[r2SCAN+U+rVV10] Fe2Tl3Cl9 (P6_3mc, hexagonal): formation energy = -1.13 eV/atom
[DFT (PBEsol)] Co2TaHf (Fm-3m, cubic): formation energy = -0.23 eV/atom
[HSE06 hybrid DFT] CuTaB2O6 (P-1, triclinic): formation energy = -2.30 eV/atom
[r2SCAN meta-GGA] BeMgF4 (Cmcm, orthorhombic): formation energy = -3.63 eV/atom